Task: estimate the r²SCAN+U+rVV10 result for the (11-23) surface of LiNiF6 (R-3).
Answer: surface energy per unit area 0.3 J m-2

Q: What does r2SCAN give for a (110) slab of WNaO3 (P4/mbm, #127)?
A: The surface energy per unit area is 1.2 J m-2.

Q: What does r2SCAN give for the (110) surface of B2CS (I-42d)?
A: The surface energy per unit area is 1.7 J m-2.

Task: estimate the r²SCAN+rVV10 result for a (111) slab of SO2F2 (Fmm2, #42).
Answer: surface energy per unit area 0.1 J m-2